| Compound | Space group | System | Theory | Remark | Result |
|---|---|---|---|---|---|
| Mo2N | Pmmn | - | r2SCAN | - | Tc with μ* = 0.10 1.9 K; Tc with μ* = 0.16 0.37 K |
| β-MoGe2 | I4/mmm | temperature: 600 K | r2SCAN | metallic, and in good metals electrons carry most of the heat; by r2SCAN, their part is 27 W/(m K) at 300 K; the lattice part leaves out scattering by electrons, so may be too high | phonon thermal conductivity along the a axis 11 W m⁻¹ K⁻¹; lattice thermal conductivity κl in the b direction 11 W m⁻¹ K⁻¹; κ_lat (c axis) 8.8 W m⁻¹ K⁻¹ |
| RbV5S8 | Cm | - | r2SCAN+U and HSE06 | - | ε∞ 8.34; vibrational part of the static dielectric constant 5.99; refr. index 2.89; optical anisotropy Δn 0.346; R (below Eg) 0.236; electronic contribution to the polarizability 45.4 Å³ per formula unit |
| Ca2Si5N8 | Cc | - | r2SCAN | - | maximum longitudinal piezoelectric modulus e 0.30 C m⁻²; longitudinal piezoelectric d constant maximised over direction 1.2 pC/N; largest shear piezoelectric modulus d 1.2 pC/N; magnitude of the piezoelectric charge constant under hydrostatic pressure 1.1 pC/N; maximum g33 over all directions 9.1 mV m/N; max. thickness-mode k² 0.3 % |
| Ag3Bi3GeS8 | R-3m | - | r2SCAN | - | ω_max 289 cm⁻¹; frequency of the uppermost LO branch as q → 0 282 cm⁻¹ |
| K2C6O4Br2·2H2O | P2_1/c | - | r2SCAN and r2SCAN+rVV10 | - | wavenumber of the highest-lying longitudinal polar phonon 3685 cm⁻¹ |
| YNbN2 | P6_3/mmc | temperature: 300 K | r2SCAN | - | 50% thermal conductivity accumulation frequency at 100 nm grain size 179 cm⁻¹; 90% thermal conductivity accumulation frequency at 100 nm grain size 230 cm⁻¹ |
| Zn5Al2S8 | I-4m2 | - | r2SCAN | - | isochoric specific heat capacity (298 K) 0.516 kJ/(kg K) |
| BaMg2Si2O7 | C2/c | - | r2SCAN | - | Si–O nearest-neighbor distance 1.60 angstrom; Mg–O nearest-neighbor distance 1.95 angstrom; Ba–O nearest-neighbor distance 2.72 angstrom |
| ordered CdTe0.25Se0.75 | P-43m | - | r2SCAN+rVV10 and r2SCAN | - | C11 61.5 GPa; C12 45.7 GPa; C44 20.6 GPa |
| Cu2MgSnS4 | I-42m | - | r2SCAN | - | ω_max 377 cm⁻¹; frequency of the uppermost LO branch as q → 0 370 cm⁻¹; mean phonon frequency 205 cm⁻¹; Debye characteristic temperature from the first moment of the phonon spectrum 394 K; largest phonon band gap 49 cm⁻¹; E_ZPE 38.2 meV per atom |
| ScInS3 | Cmc2_1 | mobile electrons | r2SCAN + spin-orbit coupling | - | 900 K Seebeck coefficient when doped to 1e+18 carriers per cubic centimeter -770 uV/K; 900 K Seebeck coefficient when doped to 1e+19 carriers per cubic centimeter -571 uV/K; 900 K Seebeck coefficient when doped to 1e+20 carriers per cubic centimeter -373 uV/K; 900 K Seebeck coefficient when doped to 1e+21 carriers per cubic centimeter -177 uV/K |
| GdBO3 | C2/c | - | r2SCAN | - | O rms displacement from equilibrium along a, ⟨u_a²⟩^(1/2), at 298 K 0.072 angstrom; √⟨u_b²⟩ of O at 298 K 0.072 angstrom; square root of the c-axis mean-square displacement (MSD) of O at 298 K 0.069 angstrom |
| orthorhombic perovskite NaOsO3 | - | temperature: 600 K | r2SCAN | - | phonon thermal conductivity (κph) 4.7 W m⁻¹ K⁻¹; lattice thermal conductivity without isotope scattering 4.7 W m⁻¹ K⁻¹; lattice thermal conductivity including grain-boundary scattering (100 nm grains) 4.0 W m⁻¹ K⁻¹; thermal diffusivity α (lattice only) 1.3 mm²/s; CV per unit volume 3.57 MJ/(m³ K); heat-capacity-weighted mean anharmonic linewidth relative to frequency (%) 4.1 |
| La2Hf2O5S2 | I4/mmm | temperature: 300 K | r2SCAN | - | median vg of heat-carrying phonons along the κ_max direction 2.2 km/s; median relaxation time of heat-carrying phonons along the highest-κ direction 19 ps |
| AgZnInTe3 | Cm | - | r2SCAN+rVV10 and r2SCAN | signs depend on the cell's orientation | piezoelectric coefficient d11 1.5 pC/N; piezoelectric coefficient d12 0.2 pC/N; piezoelectric coefficient d13 -1.2 pC/N; piezoelectric coefficient d15 -0.7 pC/N; piezoelectric coefficient d24 -0.1 pC/N; piezoelectric coefficient d26 0.9 pC/N |